Calculated properties

Formula, System, Functional, Remark, Result
"substitutionally doped 2H-WSe2 (P63/mmc, Sb on Se, site fraction 6.25%, N_Sb = 2.0×10²¹ cm⁻³)", "non-SOC calculation, bulk layered phase, ordered array of charge-neutral dopants, undoped lattice constants from r2SCAN+rVV10", HSE06 on r2SCAN+rVV10 geometries, this method missed its lab check, hole optical mass from rigid-band filling of the pure host to the same carrier concentration 0.838 m_0; unscreened plasma energy Ep for an equal density of holes in the frozen band structure of the undoped crystal 1.82 eV
"hydrogen-doped TiO2 in the anatase (I41/amd) structure (H on 3.12% of O sites, 1.8×10²¹ H atoms per cm³)", "non-SOC calculation, ordered array of neutral impurities, host at its undoped r2SCAN lattice constants", TASK on r2SCAN geometries, the same calculation in HSE06 missed its lab check, "optical mass m_opt of the unperturbed host bands filled to the same electron concentration 1.13 m_0; unscreened plasma frequency ħω_p (rigid-band model of the undoped host, same electron density) 1.50 eV"
BP (F-43m) with a substitutional sulfur concentration of 1.3×10²¹ cm⁻³ (3.12% of the phosphorus sublattice), "non-SOC calculation, ordered array of neutral impurities, host at its undoped r2SCAN lattice constants", HSE06 on r2SCAN geometries, this method missed its lab check, "optical mass m_opt of the unperturbed host bands filled to the same electron concentration 0.410 m_0; unscreened plasma frequency ħω_p (rigid-band model of the undoped host, same electron density) 2.12 eV"
"fluorine-doped TiO2 in the anatase (I41/amd) structure (F on 3.12% of O sites, 1.8×10²¹ F atoms per cm³)", "non-SOC calculation, ordered array of neutral impurities, host at its undoped r2SCAN lattice constants", HSE06 on r2SCAN geometries, this method missed its lab check, "optical mass m_opt of the unperturbed host bands filled to the same electron concentration 1.01 m_0; unscreened plasma frequency ħω_p (rigid-band model of the undoped host, same electron density) 1.58 eV"
α-Ga2O3 (R-3c) containing 1.3×10²¹ cm⁻³ substitutional Ce on Ga sites (3.12% site fraction), "non-SOC calculation, ordered array of neutral impurities, host at its undoped r2SCAN lattice constants", LAK on r2SCAN geometries, "the same calculation in HSE06 missed its lab check; dopant states pin the Fermi level, so the carrier count is an estimate", "optical mass m_opt of the unperturbed host bands filled to the same electron concentration 0.291 m_0; unscreened plasma frequency ħω_p (rigid-band model of the undoped host, same electron density) 0.656 eV"
AlP (F-43m) at a substitutional Sn doping level of 7.6×10²⁰ cm⁻³ (Al-site dopant fraction x = 3.12%), "non-SOC calculation, ordered array of neutral impurities, host at its undoped r2SCAN lattice constants", TASK on r2SCAN geometries, the same calculation in HSE06 missed its lab check, "optical mass m_opt of the unperturbed host bands filled to the same electron concentration 0.405 m_0; unscreened plasma frequency ħω_p (rigid-band model of the undoped host, same electron density) 1.61 eV"
BP (F-43m) with a substitutional germanium concentration of 1.3×10²¹ cm⁻³ (3.12% of the phosphorus sublattice), "non-SOC calculation, ordered array of neutral impurities, host at its undoped r2SCAN lattice constants", HSE06 on r2SCAN geometries, this method missed its lab check, hole optical mass from rigid-band filling of the pure host to the same carrier concentration 0.414 m_0; unscreened plasma energy Ep for an equal density of holes in the frozen band structure of the undoped crystal 2.11 eV
AlAs (F-43m) at a substitutional Cd doping level of 6.8×10²⁰ cm⁻³ (Al-site dopant fraction x = 3.12%), "non-SOC calculation, ordered array of neutral impurities, host at its undoped r2SCAN lattice constants", HSE06 on r2SCAN geometries, this method missed its lab check, hole optical mass from rigid-band filling of the pure host to the same carrier concentration 0.531 m_0; unscreened plasma energy Ep for an equal density of holes in the frozen band structure of the undoped crystal 1.33 eV
InAlP2 (P-4m2) with a substitutional Si concentration of 3.4×10²⁰/cm³ (3.12% of In lattice sites), "atomically ordered alloy, neutral dopants on a regular lattice, r2SCAN cell of the dopant-free crystal, SOC off", LAK on r2SCAN geometries, the same calculation in HSE06 missed its lab check, "optical mass m_opt of the unperturbed host bands filled to the same electron concentration 0.452 m_0; unscreened plasma frequency ħω_p (rigid-band model of the undoped host, same electron density) 1.02 eV"
bulk SiGe (F-43m) in which 3.12% of the germanium sites are occupied by vanadium (impurity density 7.3×10²⁰ cm⁻³), "atomically ordered alloy, neutral dopants on a regular lattice, r2SCAN cell of the dopant-free crystal, SOC off", HSE06 on r2SCAN geometries, this method missed its lab check, hole optical mass from rigid-band filling of the pure host to the same carrier concentration 0.323 m_0; unscreened plasma energy Ep for an equal density of holes in the frozen band structure of the undoped crystal 1.77 eV
GaP (F-43m) at a substitutional Sn doping level of 7.7×10²⁰ cm⁻³ (Ga-site dopant fraction x = 3.12%), "non-SOC calculation, ordered array of neutral impurities, host at its undoped r2SCAN lattice constants", DFT-r2SCAN, the same calculation in HSE06 missed its lab check; the sampled k-points may miss some valleys, Drude effective mass of the pure host with as many conduction electrons on a homogeneous positive background 0.419 m_0; unscreened plasma energy Ep of the undoped host with an equal conduction-electron density on a uniform positive background 1.59 eV
2H-MoS2 (space group P63/mmc) with Re replacing 4.17% of the Mo atoms (7.7×10²⁰ cm⁻³), "non-SOC calculation, bulk layered phase, ordered array of charge-neutral dopants, undoped lattice constants from r2SCAN+rVV10", HSE06 on r2SCAN+rVV10 geometries, this method missed its lab check; the sampled k-points may miss some valleys, Drude effective mass of the pure host with as many conduction electrons on a homogeneous positive background 0.655 m_0; unscreened plasma energy Ep of the undoped host with an equal conduction-electron density on a uniform positive background 1.27 eV
SiGe (F-43m) at a substitutional Be doping level of 7.3×10²⁰ cm⁻³ (Si-site dopant fraction x = 3.12%), "atomically ordered alloy, neutral dopants on a regular lattice, r2SCAN cell of the dopant-free crystal, SOC off", HSE06 on r2SCAN geometries, this method missed its lab check, hole optical mass from rigid-band filling of the pure host to the same carrier concentration 0.349 m_0; unscreened plasma energy Ep for an equal density of holes in the frozen band structure of the undoped crystal 2.41 eV
InAlP2 (P-4m2) with a substitutional Be concentration of 3.4×10²⁰/cm³ (3.12% of Al lattice sites), "atomically ordered alloy, neutral dopants on a regular lattice, r2SCAN cell of the dopant-free crystal, SOC off", LAK on r2SCAN geometries, the same calculation in HSE06 missed its lab check, hole optical mass from rigid-band filling of the pure host to the same carrier concentration 0.636 m_0; unscreened plasma energy Ep for an equal density of holes in the frozen band structure of the undoped crystal 0.859 eV
AlSb (F-43m) at a substitutional C doping level of 2.7×10²⁰ cm⁻³ (Sb-site dopant fraction x = 1.56%), "periodic doping, neutral charge state, lattice vectors held at pristine r2SCAN+rVV10 values, SOC off", DFT-r2SCAN, the same calculation in HSE06 missed its lab check, hole optical mass from rigid-band filling of the pure host to the same carrier concentration 0.400 m_0; unscreened plasma energy Ep for an equal density of holes in the frozen band structure of the undoped crystal 0.960 eV
BP (F-43m) with a substitutional tin concentration of 2.7×10²¹ cm⁻³ (6.25% of the boron sublattice), "non-SOC calculation, ordered array of neutral impurities, host at its undoped r2SCAN lattice constants", TASK on r2SCAN geometries, the same calculation in HSE06 missed its lab check, "optical mass m_opt of the unperturbed host bands filled to the same electron concentration 0.418 m_0; unscreened plasma frequency ħω_p (rigid-band model of the undoped host, same electron density) 2.97 eV"
AlAs (F-43m) at a substitutional Sn doping level of 3.4×10²⁰ cm⁻³ (Al-site dopant fraction x = 1.56%), "non-SOC calculation, ordered array of neutral impurities, host at its undoped r2SCAN lattice constants", TASK on r2SCAN geometries, "the same calculation in HSE06 missed its lab check; dopant states pin the Fermi level, so the carrier count is an estimate", "optical mass m_opt of the unperturbed host bands filled to the same electron concentration 0.323 m_0; unscreened plasma frequency ħω_p (rigid-band model of the undoped host, same electron density) 0.566 eV"
BAs (F-43m) with a substitutional carbon concentration of 1.1×10²¹ cm⁻³ (3.12% of the arsenic sublattice), "non-SOC calculation, ordered array of neutral impurities, host at its undoped r2SCAN lattice constants", HSE06 on r2SCAN geometries, this method missed its lab check, hole optical mass from rigid-band filling of the pure host to the same carrier concentration 0.352 m_0; unscreened plasma energy Ep for an equal density of holes in the frozen band structure of the undoped crystal 2.11 eV
Si3Ge (P-4m2) with a substitutional Te concentration of 1.9×10²⁰/cm³ (0.521% of Si lattice sites), "ordered alloy host, neutral dopants in a periodic supercell, site with 2 Si and 2 Ge neighbors, lattice fixed at undoped r2SCAN values, C2v site, without spin-orbit coupling", LAK on r2SCAN geometries, "the same calculation in HSE06 missed its lab check; another form is close in energy, and other methods may prefer it; the sampled k-points may miss some valleys", Drude effective mass of the pure host with as many conduction electrons on a homogeneous positive background 0.444 m_0; unscreened plasma energy Ep of the undoped host with an equal conduction-electron density on a uniform positive background 0.765 eV
GaP (F-43m) with a substitutional sulfur concentration of 1.5×10²¹ cm⁻³ (6.25% of the phosphorus sublattice), "non-SOC calculation, ordered array of neutral impurities, host at its undoped r2SCAN lattice constants", HSE06 on r2SCAN geometries, this method missed its lab check, "optical mass m_opt of the unperturbed host bands filled to the same electron concentration 0.411 m_0; unscreened plasma frequency ħω_p (rigid-band model of the undoped host, same electron density) 2.28 eV"
diamond (Fd-3m) with Sb on 3.12% of the C sites (5.5×10²¹ cm⁻³), "periodic array of neutral dopants, at the undoped r2SCAN lattice, no spin-orbit coupling", HSE06 on r2SCAN geometries, this method missed its lab check, "optical mass m_opt of the unperturbed host bands filled to the same electron concentration 0.467 m_0; unscreened plasma frequency ħω_p (rigid-band model of the undoped host, same electron density) 4.05 eV"
InAlP2 (P-4m2) with a substitutional Be concentration of 6.8×10²⁰/cm³ (6.25% of In lattice sites), "atomically ordered alloy, neutral dopants on a regular lattice, r2SCAN cell of the dopant-free crystal, SOC off", TASK on r2SCAN geometries, the same calculation in HSE06 missed its lab check, "optical effective mass for the same hole doping modelled by a uniform neutralising background instead of dopants 0.651 m_0; unscreened plasma frequency ħω_p (undoped host, same hole density, compensating jellium) 1.20 eV"
cubic SrTiO3 (Pm-3m) with H on 1.23% of the O sites (6.2×10²⁰ cm⁻³), "periodic array of neutral dopants, at the undoped r2SCAN lattice, no spin-orbit coupling", LAK on r2SCAN geometries, the same calculation in HSE06 missed its lab check, "optical mass m_opt of the unperturbed host bands filled to the same electron concentration 0.748 m_0; unscreened plasma frequency ħω_p (rigid-band model of the undoped host, same electron density) 1.07 eV"
BAs (F-43m) with Ge on 6.25% of the As sites (2.3×10²¹ cm⁻³), "periodic array of neutral dopants, at the undoped r2SCAN lattice, no spin-orbit coupling", TASK on r2SCAN geometries, the same calculation in HSE06 missed its lab check, hole optical mass from rigid-band filling of the pure host to the same carrier concentration 0.342 m_0; unscreened plasma energy Ep for an equal density of holes in the frozen band structure of the undoped crystal 3.03 eV
GaAlAs2 (P-4m2) with a substitutional Be concentration of 6.8×10²⁰/cm³ (6.25% of Ga lattice sites), "atomically ordered alloy, neutral dopants on a regular lattice, r2SCAN cell of the dopant-free crystal, SOC off", TASK on r2SCAN geometries, the same calculation in HSE06 missed its lab check, hole optical mass from rigid-band filling of the pure host to the same carrier concentration 0.479 m_0; unscreened plasma energy Ep for an equal density of holes in the frozen band structure of the undoped crystal 1.40 eV